{"formula": "MgSnN2", "case": "(100) film, about 9 Å thick ({10-10} on the underlying hexagonal axes)", "xc": "DFT-PBEsol", "ionisation energy [eV]": 4.81}
{"formula": "Sr4NiO6", "sg": "R-3c", "xc": "MACE-MPA-0 (machine-learned potential)", "bulk modulus [GPa]": 80}